Crystal & System & Method & Remark & Spin multiplicity of the ground state \\
\hline
gaseous Ru(C6H6)2⁻ & rearranged, anion of: bis(benzene)ruthenium & ωB97M-V//ωB97X-D3(BJ) & the ion is at best metastable & 2 \\